r2SCAN predicts that CrRuAl3 [Cmcm] has a ΔHf of -0.47 eV/atom.

HSE06 gives Rb6PbMgSc4S12 [P-1] a ΔHf of -1.57 eV/atom.

r2SCAN predicts that ScMg2Si2 [#194] has a ΔHf of -0.15 eV/atom.

r2SCAN predicts that LaB3O6 [Pca21] (no spin) has a ΔHf of -2.97 eV/atom.

r2SCAN+rVV10 predicts that CaIn4S5 [#44] has a ΔHf of -0.96 eV/atom.

r2SCAN predicts that Li2AgAsS4 [#82] has a ΔHf of -0.68 eV/atom.

r2SCAN gives Co2TiIn [#194] a ΔHf of -0.10 eV/atom.

r2SCAN+rVV10 predicts that BaSr2Pb2Sn4 [C2/m] has a ΔHf of -0.61 eV/atom.

r2SCAN+rVV10 gives PdIn2SiSe6 [#2] a ΔHf of -0.55 eV/atom.

r2SCAN predicts that Sc2Tc2O7 [#227] has a ΔHf of -2.60 eV/atom.

r2SCAN gives ordered Mg0.6Zn0.4O [#63] a ΔHf of -2.38 eV/atom.

r2SCAN predicts that Sr2TaP2 [#62] has a ΔHf of -1.05 eV/atom.

r2SCAN gives Ba5Ru2O10 [#194] a ΔHf of -2.35 eV/atom.

r2SCAN+rVV10 predicts that ZnAuF3 [#29] has a ΔHf of -1.83 eV/atom.

r2SCAN gives Ca3Ag4Si3 [#38] a ΔHf of -0.31 eV/atom.

r2SCAN+rVV10 predicts that Ga2O2(SeO3) [P21/c] has a ΔHf of -1.60 eV/atom.